Computed values

DFT-PBEsol predicts that Hf1 Ti3 (Imm2) (remark: doubtful: it includes the strain energy of another functional's geometry) has a mixing enthalpy (reference states: Hf and Ti, both in space group P63/mmc) of 32.72 meV atom⁻¹.